DFT results

(0001)-oriented β-Si3N4 with 6.0 NH2 and 6.0 NH surface species per nm², band of the antisymmetric Mo-F stretch of F bonded to Mo (mixed with the torsion of NH2 bonded to Si; one mode per cell) at the reacting site after the step N-MoF5* + NH3 → N-MoF4(NH2)* + HF (earlier: MoF6 binds at N-H and loses F as HF; one surface proton had also moved), cell area 1.5 nm² | DFT-PBEsol (remark: not checked against measurements; the product may have lower forms; less sure, as it couples to atoms that were held; rough, from few k-points) | in-plane infrared intensity I_x + I_y per cell 400 km/mol
SiO2(101) (α-cristobalite, 4.9 single silanols/nm²), band of the O-H stretch of weakly hydrogen-bonded OH bonded to Si (the higher in wavenumber of 2 such; 3 modes per cell) at the reacting site before the step O-H* + MoCl5 → O-MoCl4* + HCl, cell area 1.6 nm² | rev-vdW-DF2 (remark: not checked against measurements) | IR band intensity per simulation cell (electric field along the surface normal) 8.3 km/mol
Si(110) surface with all other sites capped by H, band of the bend of SiH bonded to three Si (2 modes per cell) at the reacting site after the step GeH4(g) → GeH3* + H* (at two bonded surface atoms (bare Si and bare Si)), cell area 1.3 nm² | r²SCAN+rVV10 (remark: not checked against measurements; the product may have lower forms) | IR band intensity per simulation cell (electric field along the surface normal) 1.5 km/mol
hydroxylated monoclinic HfO2(001) slab carrying 7.6 bridging OH groups per square nanometer, band of the antisymmetric Hf-O stretch of O bonded to three Hf (mixed with the bend of OH bonded to two Hf; the highest in wavenumber of 3 such; one mode per cell) at the reacting site after the step O-H* + O-HfCl3* → (O)2HfCl2* + HCl (earlier: HfCl4 binds at O-H and loses Cl as HCl; one surface proton had also moved), cell area 1.1 nm² | DFT-PBEsol (remark: not checked against measurements; the product may have lower forms) | IR band intensity per simulation cell (electric field along the surface normal) 110 km/mol
amorphous InGaZnO4 with 6.9 OH/nm², band of the Ga-O stretch of OH bonded to Ga (one mode per cell) at the reacting site before the step O-AlCl2* + H2O → O-AlCl(OH)* + HCl (earlier: AlCl3 monomer binds at O-H and loses Cl as HCl), cell area 1.2 nm² | r²SCAN+rVV10 (remark: not checked against measurements; one small patch, and a learned potential made the glass) | IR band intensity per simulation cell (electric field along the surface normal) 8.0 km/mol
hydroxylated α-Al2O3(0001) with a bridging OH density of 15.3 nm⁻², band of the O-H stretch of weakly hydrogen-bonded OH bonded to two Al (3 modes per cell) at the reacting site after the step O-H* + HfBr4 → O-HfBr3* + HBr, cell area 1.4 nm² | r²SCAN+rVV10 (remark: not checked against measurements; the product may have lower forms) | IR band intensity per simulation cell (electric field along the surface normal) 290 km/mol